Q: What does PET-OMat-S (machine-learned potential) give for SnReS2Se2 (No. 164) (remark: doubtful: it includes the strain energy of another functional's geometry)?
A: The formation energy from the elements is -0.15 eV/atom.

Task: estimate the LDA result for LaAlRu2O6 (No. 146) (remark: doubtful: it includes the strain energy of another functional's geometry).
Answer: formation energy from the elements -2.24 eV/atom

Q: What does TM give for CrAg5 (Cmmm) (remark: doubtful: it includes the strain energy of another functional's geometry)?
A: The formation energy from the elements is 0.20 eV/atom.

Q: What does LDA give for ScMn6Al2Ge4 (No. 187) (ferromagnetic) (remark: doubtful: it includes the strain energy of another functional's geometry)?
A: The formation energy from the elements is -0.30 eV/atom.

Task: estimate the r2SCAN result for CaTaNbRu3 (No. 139) (remark: doubtful: it includes the strain energy of another functional's geometry).
Answer: formation energy from the elements -0.28 eV/atom

Q: What does PBEsol give for Sc2GeTe (No. 122)?
A: The formation energy from the elements is -0.47 eV/atom.

Task: estimate the r2SCAN result for SrCuAs (No. 194).
Answer: formation energy from the elements -0.95 eV/atom

Q: What does HSE06 give for CuGaOTe (No. 129) (remark: doubtful: it includes the strain energy of another functional's geometry)?
A: The formation energy from the elements is -0.60 eV/atom.

Task: estimate the LDA result for Be4RuGe (F-43m).
Answer: formation energy from the elements -0.24 eV/atom

Q: What does r2SCAN+D4 give for LuAlB2O6 (No. 148) (remark: doubtful: it includes the strain energy of another functional's geometry)?
A: The formation energy from the elements is -3.22 eV/atom.

Q: What does PBEsol give for Sn2Cd3S3Se2 (No. 160)?
A: The formation energy from the elements is -0.40 eV/atom.

Q: What does LDA give for Sc5Ag4Cd (No. 123) (remark: doubtful: it includes the strain energy of another functional's geometry)?
A: The formation energy from the elements is -0.31 eV/atom.